First-principles data

| Compound | Symmetry | Method | Lowest ω$_{opt}$(Γ) (< 0 if imaginary) [cm⁻¹] |
|---|---|---|---|
| GaVO$_{3}$ | No. 194 | SevenNet-0 (machine-learned potential) | 76.04 |
| Sn3Ge2S5Se5 | Cm | rVV10 | 38.85 |